crystal	symmetry	method	bulk modulus B0 [GPa]
Pt3Al2	Pnma	DFT (PBE)	190
ZrReOs	Cmcm	DFT (r2SCAN)	271
TlMgScS3	P2/m	r²SCAN+rVV10	64
half-Heusler yttrium palladium bismuthide	F-43m	r²SCAN+rVV10	90